Calculated properties

We ran HSE06+D3(BJ) on a dangling bond on an O atom bonded to two Hf, near the interface between amorphous HfO2 and 1L MoS2 (1.5 Å from interface 2 on the amorphous HfO2 side) (remark: one site in one model; a metastable level; this method missed its lab check) and found that its CTL (+1/0) referenced to the VBM of single-layer MoS2 is 0.59 eV and its CTL (0/-1) referenced to the VBM of single-layer MoS2 is 0.50 eV.

We ran transition-state theory on HSE06-D3(BJ)//r²SCAN+rVV10 with a CCSD(T) cluster correction on the reaction NH2* → NH* + H* (decomposition of an adsorbed fragment; the group's H moves to a surface C atom that is bonded to its site) at two bonded surface atoms (C-NH2 and bare C) on diamond(110) otherwise covered with H (computational cell spanning 1.07 nm^2) (remark: r2SCAN+rVV10 missed its lab check on barriers) and found that its lg(k/s⁻¹) for passage through the transition state at 700 °C is 4.4, its lg(k/s⁻¹) for passage through the transition state at 900 °C is 5.9 and its lg(k/s⁻¹) for passage through the transition state at 1100 °C is 6.9.

When a freestanding 1.12-nm-thick (110)-oriented thin film of cubic wolfram (W) (Im-3m) (5 atomic layers thick, top surface covered by an ordered fluorine overlayer at 7 atoms nm⁻², T = 300 K, current ∥ [001]) is calculated with PBEsol + non-self-consistent spin-orbit coupling on rescaled r²SCAN geometries (remark: not checked against measurements), the G_ball/W is 12.8 G₀/nm, the specific ballistic conductance Gb/A is 0.890 ×10¹⁵ S/m², the conductance per unit cross section relative to bulk in the ballistic limit is 0.999, the relative conductivity σ/σ_bulk (constant-τ approximation, same τ for both) is 0.772 and the ballistic conductance normalized to the clean-film value in the same crystallographic direction is 0.793.

When a Ga atom (bonded to 5 O at 1.81 to 2.15 Å) in amorphous Ga-Zn oxide (Ga:Zn = 1:1) (defect-free, quenched sample 8) is calculated with r2SCAN (remark: such values missed their lab check; a learned potential made the glass), the quadrupole interaction constant C_Q of the ⁷¹Ga nucleus is 16.7 MHz and the asymmetry parameter of the nuclear quadrupole interaction is 0.28.

We ran r²SCAN+rVV10 on the reaction Si-N + HBr → Si-Br + H-N of one molecule with one Si-N bond in amorphous SiOCN containing 11 atomic percent hydrogen (modeled as Si40O40N18C10H14) (at the TS of a bond of 1.73 Å taken as typical, attacked Si having 3 O and 1 N neighbours, leaving N having 3 Si neighbours at 115° and 122° from the bond) (remark: the glass is a bond-switching model; the highest of 2 saddles) and found that its imag. freq. (rest of host fixed) is 768 cm-1, its separation between the Si under attack and the departing N is 1.96 angstrom, its Si–Br distance (attacked atom to the molecule's Br) is 2.36 angstrom, its d(Br_molecule–H_transferred) is 3.53 angstrom and its distance between the leaving N and the transferred H is 1.38 angstrom.

We ran harmonic transition-state theory on RPBE//rev-vdW-DF2 on acac* + N2H4* → Hacac* + NH2NH* on Pt(111) (Hacac: acetylacetone (enol), acac: acetylacetonate) (remark: a lower minimum lies just before the saddle) and found that its log10(kf/s⁻¹) at 200 °C, per site at unit coverages is 8.2, its log10(kf/s⁻¹) at 300 °C, per site at unit coverages is 8.7 and its log10(kf/s⁻¹) at 400 °C, per site at unit coverages is 9.2.

We ran rev-vdW-DF2 on adsorbed SiHCl3 on the Si-terminated (111) surface of CoSi2 at a preadsorbed Si coverage of 16.1 atoms nm⁻² (periodic surface cell of 1.12 square nanometres) and found that its Cl–Si bond distance in the adsorbate is 2.05 angstrom and its Si–H bond distance in the adsorbate is 1.48 angstrom.

We ran HSE06 on r²SCAN geometries on an O atom (bonded to 4 In; 3.18 Å from the defect) at an O vacancy (charge +2; the missing O was bonded to 2 In and 1 Ga; nearest metals Ga at 2.0 Å, In at 2.5 Å, In at 3.0 Å, In at 3.2 Å and Ga at 3.4 Å) in a-In-Ga-O (cation ratio In:Ga = 3:1) (remark: such values missed their lab check; a learned potential made the glass; includes a lasting rearrangement of the glass) and found that its ¹⁷O quadrupolar coupling constant C_Q is -5.34 MHz.

We ran rev-vdW-DF2 on the reaction Si3H8* → SiH3SiH2* + SiH3* on Si-terminated IrSi(011) (axes b < a < c) precovered with 4.4 PF3 per nm² (periodic surface cell of 1.57 square nanometres) (remark: not checked against measurements; the surface itself rearranges; a bond is so stretched that an adsorbate may be little more than its pieces; an adsorbed state may be short-lived) and found that its ΔE_rxn (species adsorbed separately) is -0.79 eV.

When Al_Hf-H_i in orthorhombic hafnium(IV) oxide (HfO2) (Pca2_1) (charge -1, spin 1/2, about C1 symmetry, nucleus: Hf with 7 O at 2.05 to 2.44 Å, with the most spin) is calculated with PBEsol on HSE06 geometries (remark: hardly checked against measurements for such a metal; this charge is never the stable one; the electron may be partly the host's own; the orbital term is left out, and may be large; the isotropic part lacks core polarization), the isotropic component of the ¹⁷⁷Hf hyperfine tensor is 8.65 MHz and the axial part (A∥ − A_iso)/2 of the ¹⁷⁷Hf hyperfine tensor is 6.50 MHz.

We ran PBEsol (partly with r²SCAN force constants) + T-matrix and Boltzmann transport on the La_C defect in 4H-carborundum (4H phase, La displaced from the C h site on relaxation, +3 charge state, without scattering by free carriers, isotropic average) (remark: the same calculation in r2SCAN missed its lab check on dopants that give free carriers; the defect's scattering is probably a little low; from a small supercell, whose images affect the defect strongly) and found that its defect concentration for a 10% reduction in lattice thermal conductivity at 300 K is 8.4e+17 per cm³ and its defect concentration for a 50% reduction in lattice thermal conductivity at 300 K is 1.5e+19 per cm³.

When Ca-Hf codoped zincblende Al0.75Sc0.25N with 4.17% and 4.17% of the cations replaced, respectively (fully relaxed, single Al32Sc12Hf2Ca2N48 SQS) is calculated with r²SCAN+rVV10 (remark: not checked against measurements), the a-axis length is 4.548 angstrom.

We ran RPBE//rev-vdW-DF2 on the reaction Ti(N(CH3)2)2Cl2* + H* → Ti(N(CH3)2)Cl2* + HN(CH3)2* on Al-terminated Al3Ti(110) precovered with 17.1 H per nm² (periodic surface cell of 1.4 square nanometres) (remark: the layer rearranges into a higher form than its reference, and a lower one may exist; the surface itself rearranges; the search may have missed a lower arrangement of the layer) and found that its activation energy relative to the separately adsorbed reactants is 1.78 eV.

When Sn-substituted BP (F-43m, B-site dopant fraction 3.12%, dopant concentration 1.3×10²¹ cm⁻³) (periodic charge-neutral doping, pristine r2SCAN lattice constants, SOC not included) is calculated with LAK on r²SCAN geometries (remark: the same calculation in HSE06 missed its lab check), the optical mass m_opt of the unperturbed host bands filled to the same electron concentration is 0.416 m0 and the unscreened free-carrier plasma energy from rigid filling of the undoped host's conduction bands to the same electron concentration is 2.11 eV.

When the B_i defect in rutile germanium(IV) oxide (P4_2/mnm) (net charge +3 per defect, number density 1 x 10^20/cm^3, scattering by free charge carriers excluded) is calculated with PBEsol (partly with r²SCAN force constants) + T-matrix and Boltzmann transport (remark: the same calculation in r2SCAN missed its lab check on dopants that give free carriers; the defect's scattering is probably a little low), the κL (⊥ c, 300 K) is 27.4 W/m-K and the lattice contribution to the thermal conductivity in the c direction at 300 K is 43.0 W/m-K.

When the aqueous oxidation of the Si-As bond of SiH2(OH)-AsH2 (a cluster model of arsenic-doped silicon) by ClO⁻ (one-step oxidation, [etchant] = 1 M, 3 extra explicit H2O) is calculated with PBE0-D3(BJ)/SMD//B3LYP-D4 (remark: this method missed its lab check; the change with temperature is unreliable; only the oxidant's O transfer was searched, and its Cl transfer may be much faster), the log10 of the pseudo-first-order Eyring rate constant per bond in s⁻¹ at 80 °C and 1 mol/L etchant is 5.6.

We ran r2SCAN on an O atom (bonded to 3 Ga; 1.98 Å from the defect) at interstitial H (charge -1; as a hydroxyl; nearest metals Ga at 2.3 Å, Ga at 2.5 Å, Ga at 2.7 Å, Ga at 2.8 Å and Ga at 3.0 Å) in amorphous Ga2O3 (remark: such values missed their lab check; a learned potential made the glass; metals trap two of the electrons; includes a lasting rearrangement of the glass) and found that its ¹⁷O quadrupolar coupling constant C_Q is 3.81 MHz and its asymmetry parameter of the nuclear quadrupole interaction is 0.55.

We ran rev-vdW-DF2 on the band of the rock of NH2 bonded to Si (the higher in wavenumber of 2 such; one mode per cell) at the reacting site after the step N-H* + Hf(NMe2)4 → N-Hf(NMe2)3* + HNMe2 on NH2/NH-terminated amorphous Si3N4 (4.3 NH2/nm², 4.3 NH/nm²) (slab model with a cell area of 1.2 nm²) (remark: such values missed their lab check in r2SCAN+rVV10; one small patch, and a learned potential made the glass; the product may have lower forms) and found that its harmonic wavenumber is 892 cm-1.

When interstitial H near the SiO2/Si0.75Ge0.25(001) interface, with the Si0.75Ge0.25 strained to Si (depth of 0.9 Å in amorphous SiO2 from interface 2, 1 O neighbor(s) in charge state +1, 1 Si neighbor(s) in charge state -1) is calculated with HSE06 (remark: one site in one model; its rebonding leaves an atom further out short of a bond; this method missed its lab check), the thermodynamic charge transition level ε(+1/0) referenced to the Si0.75Ge0.25 valence band maximum is 0.60 eV, the (+1/0) charge transition level below the CBM of Si0.75Ge0.25 is 0.31 eV, the ε(+1/0) − E_VBM, a-SiO2 is 4.93 eV and the depth of the (+1/0) defect level below the conduction band edge of amorphous SiO2 is 2.54 eV.

We ran LC-ωPBE-D3(BJ)/SMD//B3LYP-D4 on the aqueous cleavage of the Si-N bond of Si(CH3)2(NH2)-NHSiH3 (a cluster model of SiCN) by H2F3⁻ (3 further explicit waters, etchant at 1 mol/L, associative path) (remark: this method missed its lab check) and found that its Gibbs free energy of the reactant complex relative to the separated reactants at 25 °C is -9.4 kJ mol⁻¹, its Gibbs energy of activation for TS1 measured from the separated reactants (Si-F formation and H transfer, 25 °C) is 14.4 kJ mol⁻¹, its free energy of intermediate 1 (adduct) at 25 °C with respect to the separated reactants is -15.1 kJ mol⁻¹, its relative Gibbs energy of TS2 (hydrogen transfer, 25 °C, separated reactants as zero) is 15.0 kJ mol⁻¹, its ΔG of the second intermediate vs. separated reactants (adduct, 25 °C) is -10.6 kJ mol⁻¹ and its TS3 free energy referenced to the free reactants (Si-F bond making, 25 °C) is 26.2 kJ mol⁻¹.

When the band of the Si-Cl stretch of Cl bonded to Si (mixed with the motion of the slab's own bonds; rock of SiH3 bonded to Si; one mode per cell) at the reacting site after the step SiH3Cl(g) → SiH3* + Cl* (at the two atoms of one dimer (bare Si and bare Si)) on Si(001)-(2×1) surface terminated with hydrogen except at the reaction site (slab model with a cell area of 2.4 nm²) is calculated with rev-vdW-DF2 (remark: not checked against measurements; the product may have lower forms), the IR band intensity per simulation cell (electric field along the surface normal) is 8.1 km/mol.

We ran HSE06 on the Sb_N defect in aluminium nitride (AlN) (M_tot = 3 μ_B at q = +3, M_tot = 2 μ_B at q = +2) (remark: the spin is unsure; such values missed their lab check) and found that its photoluminescence linewidth at 0 K for recombination of a conduction-band electron with the defect in charge state +3 is 0.50 eV.

When the etch step (*Ge)2(*SiH)Ge• + Br2(g) → (*Ge)2(*SiH)GeBr + Br(g) (the dangling bond taking Br from Br2) on H-terminated Si0.5Ge0.5(100)-(2×1) with one H per dimer atom (lateral cell size: 1.22 nm²) is calculated with r²SCAN+rVV10 (remark: this method missed its lab check on barriers; a higher saddle may lie on the way; no saddle was found; one random arrangement of the alloy; semilocal DFT tends to lower or remove radicals' barriers), the Ea from the start of the path is 0.00 eV.

We ran harmonic transition-state theory on RPBE//rev-vdW-DF2 on the reaction Mo(cyclo[CCHCHCHCHCH])* → Mo* + cyclo[CCHCHCHCHCH]* on Mo(321) (remark: an adsorbate's ring lies on the surface, and has nearly left its metal; the barrier may be far too high, as the path may not begin at the reactant's lowest pose) and found that its log10(kf/s⁻¹) at 200 °C is -3.2, its log10(kf/s⁻¹) at 300 °C is -0.5 and its log10(kf/s⁻¹) at 400 °C is 1.5.